Computed values

ScFe₂GeC in Cmcm, no. 63 by SevenNet-l3i5 (machine-learned potential) -> Voigt–Reuss–Hill shear modulus 47.57 GPa, E_VRH 127.5 GPa, highest phonon frequency at q = 0 for the cell used in the calculation 996.8 cm-1, Poisson's ratio from the Hill-averaged bulk and shear moduli 0.340, longitudinal wave speed cL in a polycrystal 5.617 km/s, polycrystalline transverse sound velocity 2.765 km/s
YZrAs in P4/nmm, no. 129 by r2SCAN+rVV10 -> D(E) averaged from about 0.4 eV below to about 0.4 eV above EF 0.722 states/eV per atom
TiPt₈ in I4/mmm, no. 139, Lu_Pt defect (next to 10 Pt and 2 Ti), 1 out of 24 by HSE06 -> D(E) averaged from about 0.4 eV below to about 0.4 eV above EF 0.570 states/eV per atom
As₂SSe₂ in R3̄m, no. 166, sheet, thickness 1 layer by HSEsol -> ionization energy 5.64 eV
CsKAs₂P in Fmmm, no. 69, Pb_As defect, 1 out of 12 by r2SCAN0 -> calculated widest gap in the density of states around EF 1.069 eV, calculated energy separation between the highest filled and lowest empty states 1.069 eV, total spin moment ms of the cell 1 μB, maximum atom-resolved spin moment 0.145 μB
TlAlI4 in P21/c, neutral Cu interstitial, 24-atom cell by LDA (remark: doubtful) -> total spin moment ms of the cell 0.310 μB, maximum atom-resolved spin moment 0.033 μB
Si3CSn2 in Cm, (010) surface, 7.7 Å film by r²SCAN -> vacuum work function 4.71 eV
Ti₂Pt₃Pd₃ in P6₃/mmc, no. 194, Pd_Ti (q = 0) defect (site 1 of 2), pure-element reservoirs, 48-atom supercell by SevenNet-0 (machine-learned potential) -> ΔEf 2.45 eV